First-principles data

tetragonal Ra<sub>2</sub>ScO<sub>3</sub>Cl (P4/nmm) by r2SCAN → CBM effective mass 0.69 m_e
hexagonal Cs<sub>2</sub>ReH<sub>9</sub> (cesium rhenium hydride) (P-62m) by r2SCAN → CBM effective mass 1.40 m_e
tetragonal SrCoF<sub>4</sub> (strontium cobalt fluoride) (I4/mcm) by r²SCAN+U → CBM effective mass 2.60 m_e
triclinic C<sub>5</sub>H<sub>8</sub>N<sub>6</sub>OS<sub>2</sub> (P-1) by r²SCAN+rVV10 → CBM effective mass 7.80 m_e
BaRh4Se8 (C2/m) by r2SCAN → CBM effective mass 0.64 m_e
triclinic MoSe<sub>3</sub>SBr (P-1) by r²SCAN+rVV10 → CBM effective mass 0.78 m_e
orthorhombic SrMnBr<sub>4</sub> (strontium manganese bromide) (Cccm) by r²SCAN+U+rVV10 → CBM effective mass 1.90 m_e
tetragonal CsRb<sub>3</sub>H<sub>4</sub> (cesium rubidium hydride) (I4/mmm) by r²SCAN+rVV10 → CBM effective mass 0.50 m_e